First-principles data

Task: estimate the DFT-PBE result for the (010) surface of Nb2CN [C2/m] (7.9 Å film).
Answer: average nearest-neighbor distance 2.115 Å, film thickness (nucleus to nucleus) 6.417 Å and shortest interatomic distance 2.071 Å

Task: estimate the DFT-PBEsol result for a C54 TiGe2(100) slab [Fddd, #70] (7.5 Å thick).
Answer: average nearest-neighbor distance 2.548 Å, film thickness (nucleus to nucleus) 6.287 Å and shortest interatomic distance 2.531 Å

Task: estimate the PBE+D3(BJ) result for a 2D slab of tolbachite (CuCl2) (3 ML).
Answer: average nearest-neighbor distance 2.284 Å, height difference Δz between the highest and lowest atoms 14.24 Å and average spacing between neighboring layers 5.744 Å

Task: estimate the DFT-r2SCAN result for an ordered InP0.75As0.25(010) slab [Cm, #8] (10.5 Å thick).
Answer: average nearest-neighbor distance 2.543 Å, film thickness (nucleus to nucleus) 9.055 Å and shortest interatomic distance 2.488 Å

Task: estimate the DFT-PBEsol result for the (11-20) surface of CoCuSi4 [R-3m] (5.8 Å film).
Answer: average nearest-neighbor distance 2.323 Å, film thickness (nucleus to nucleus) 4.028 Å and shortest interatomic distance 2.261 Å

Task: estimate the DFT-PBE result for a Ge2N2O(010) slab [Cmc2_1, #36] (11.7 Å thick).
Answer: average nearest-neighbor distance 1.804 Å, film thickness (nucleus to nucleus) 10.34 Å and shortest interatomic distance 1.750 Å

Task: estimate the DFT-PBEsol result for a 2D slab of Ga6Se3Te2S.
Answer: average nearest-neighbor distance 2.454 Å, height difference Δz between the highest and lowest atoms 4.994 Å, length of lattice vector a 6.620 Å, average distance from S to its 3 nearest neighbors 2.344 Å and average distance from Te to its 3 nearest neighbors 2.639 Å

Task: estimate the DFT-PBE result for a β-Sn(101) slab (11.3 Å thick).
Answer: average nearest-neighbor distance 2.973 Å, film thickness (nucleus to nucleus) 8.490 Å and shortest interatomic distance 2.964 Å

Q: What does DFT-PBEsol give for an ordered Mg0.75Zn0.25O(110) slab [P4/mmm, #123] (8.5 Å thick)?
A: The average nearest-neighbor distance is 2.097 Å, the film thickness (nucleus to nucleus) is 6.479 Å and the shortest interatomic distance is 2.078 Å.

Task: estimate the DFT-r2SCAN result for a fcc Th(110) slab (8.8 Å thick).
Answer: average nearest-neighbor distance 3.422 Å, film thickness (nucleus to nucleus) 6.757 Å and shortest interatomic distance 3.379 Å

Task: estimate the DFT-PBE result for a 2D slab of BiSbI3Br3.
Answer: average nearest-neighbor distance 2.931 Å, height difference Δz between the highest and lowest atoms 3.753 Å, length of lattice vector a 7.508 Å, cell length b 7.516 Å, average distance from I to its 2 nearest neighbors 3.076 Å and average distance from Br to its 2 nearest neighbors 2.892 Å

Q: What does DFT-PBE give for the (100) surface of Hg5Se2Te3 [C2] (20.5 Å film)?
A: The average nearest-neighbor distance is 2.692 Å, the film thickness (nucleus to nucleus) is 20.04 Å and the shortest interatomic distance is 2.458 Å.

Q: What does DFT-PBE give for a CoAg(11-20) slab [P-6m2, #187] (5.4 Å thick)?
A: The average nearest-neighbor distance is 2.459 Å, the film thickness (nucleus to nucleus) is 4.383 Å and the shortest interatomic distance is 2.241 Å.

Task: estimate the DFT-PBEsol result for a TiNbGe2Si2(100) slab [C2, #5] (6.4 Å thick).
Answer: average nearest-neighbor distance 2.579 Å, film thickness (nucleus to nucleus) 4.450 Å and shortest interatomic distance 2.504 Å

Q: What does DFT-PBE give for an ordered WGe0.5Si1.5(010) slab [Amm2, #38] (9.2 Å thick)?
A: The average nearest-neighbor distance is 2.542 Å, the film thickness (nucleus to nucleus) is 7.508 Å and the shortest interatomic distance is 2.495 Å.

Task: estimate the DFT-PBE result for a film, in (110) orientation, of TaC (thickness ≈ 10 Å, V substituted for the outermost Ta).
Answer: average nearest-neighbor distance 2.117 Å, height difference Δz between the highest and lowest atoms 7.788 Å and distance from a substituent to the closest unsubstituted atom of the slab 2.002 Å

Task: estimate the DFT-PBE result for an AuAl(010) slab [P2_1/m, #11] (7.0 Å thick).
Answer: average nearest-neighbor distance 2.543 Å, film thickness (nucleus to nucleus) 5.007 Å and shortest interatomic distance 2.519 Å

Task: estimate the rVV10 result for a 2D slab of PbCdTe2 [P6_3mc, #186] (1 layer thick).
Answer: average nearest-neighbor distance 2.931 Å, height difference Δz between the highest and lowest atoms 5.585 Å and length of lattice vector a 4.566 Å

Task: estimate the DFT-PBEsol result for a CoNi2(0001) slab [P-3m1, #164] (18.0 Å thick).
Answer: average nearest-neighbor distance 2.437 Å, film thickness (nucleus to nucleus) 15.99 Å and shortest interatomic distance 2.424 Å

Task: estimate the DFT-PBE result for the (001) surface of B33 ZrNi [Cmcm] (8.1 Å film).
Answer: average nearest-neighbor distance 2.576 Å, film thickness (nucleus to nucleus) 5.954 Å and shortest interatomic distance 2.566 Å

Task: estimate the DFT-PBEsol result for a RuIr(100) slab [C2/m, #12] (17.5 Å thick).
Answer: average nearest-neighbor distance 2.643 Å, film thickness (nucleus to nucleus) 15.23 Å and shortest interatomic distance 2.607 Å

Task: estimate the PBE+D3(BJ) result for a sheet of LaI2 [I4/mmm] (3 layers).
Answer: average nearest-neighbor distance 3.344 Å, height difference Δz between the highest and lowest atoms 17.54 Å and average spacing between neighboring layers 6.870 Å

Q: What does DFT (LDA) give for a 2D slab of WTeSe?
A: The average nearest-neighbor distance is 2.590 Å, the height difference Δz between the highest and lowest atoms is 3.981 Å, the length of lattice vector a is 6.613 Å, the cell length b is 6.925 Å, the average distance from Te to its 3 nearest neighbors is 2.766 Å and the average distance from Se to its 3 nearest neighbors is 2.531 Å.

Q: What does DFT-PBEsol give for the (010) surface of Al5InN6 [C2/m] (8.9 Å film)?
A: The average nearest-neighbor distance is 1.964 Å, the film thickness (nucleus to nucleus) is 7.484 Å and the shortest interatomic distance is 1.933 Å.

Q: What does DFT-r2SCAN give for the (11-20) surface of CsCd4As3 [R-3m] (11.2 Å film)?
A: The average nearest-neighbor distance is 2.792 Å, the film thickness (nucleus to nucleus) is 10.00 Å and the shortest interatomic distance is 2.586 Å.

Q: What does DFT-r2SCAN give for a Ti3MoN2(010) slab [Imm2, #44] (4.1 Å thick)?
A: The average nearest-neighbor distance is 2.012 Å, the film thickness (nucleus to nucleus) is 2.519 Å and the shortest interatomic distance is 1.973 Å.

Q: What does DFT-PBE give for an ordered Al0.5In0.5(101) slab [P4/mmm, #123] (5.1 Å thick)?
A: The average nearest-neighbor distance is 2.973 Å, the film thickness (nucleus to nucleus) is 2.978 Å and the shortest interatomic distance is 2.805 Å.

Task: estimate the DFT-PBEsol result for a CSi3(11-20) slab [R3m, #160] (10.0 Å thick).
Answer: average nearest-neighbor distance 2.003 Å, film thickness (nucleus to nucleus) 9.927 Å and shortest interatomic distance 1.833 Å

Q: What does DFT-r2SCAN give for a ZnSnSb2(110) slab [I-42d, #122] (8.9 Å thick)?
A: The average nearest-neighbor distance is 2.681 Å, the film thickness (nucleus to nucleus) is 7.294 Å and the shortest interatomic distance is 2.612 Å.

Q: What does PBE+D3(BJ) give for a 2D slab of HfTe3 [P2_1/m, #11] (1 layer thick)?
A: The average nearest-neighbor distance is 2.886 Å, the height difference Δz between the highest and lowest atoms is 6.693 Å, the length of lattice vector a is 3.886 Å and the cell length b is 5.861 Å.

Task: estimate the DFT-PBEsol result for a C54 TiSi2(100) slab [Fddd, #70] (6.0 Å thick).
Answer: average nearest-neighbor distance 2.481 Å, film thickness (nucleus to nucleus) 4.701 Å and shortest interatomic distance 2.449 Å

Q: What does DFT-PBE give for a Ga2Al2N3P(11-20) slab [P3m1, #156] (5.0 Å thick)?
A: The average nearest-neighbor distance is 1.928 Å, the film thickness (nucleus to nucleus) is 4.467 Å and the shortest interatomic distance is 1.811 Å.